Calculated properties

Formula & Space group & Functional & Result \\
\hline
1T-HfTe$_{2}$ & P$\bar{3}$m1 & HSE06, intrinsic part, bands filled at 300 K & spin Hall conductivity in HSE06 0 ħ/e S/cm; spin Hall conductivity in HSE06 with the spin along its own flow 41 ħ/e S/cm \\
monoclinic Zn$_{2}$Sn$_{2}$AsP$_{3}$(4 0 $\bar{1}$) surface & C2 & r2SCAN meta-GGA & surface energy 0.85 J/m2 \\
monoclinic RuAs$_{4}$ & C2/m & HSE06 hybrid DFT & calculated least direct gap 0.35 eV \\
U3O7F & Amm2 & Boltzmann equation in r2SCAN+U & share of the lattice thermal conductivity that is tunnelling between modes at 300 K by the Boltzmann equation in r2SCAN+U 7.35 %; mean width of the phonons, as a share of their frequency, in r2SCAN+U at 300 K 3.3 % \\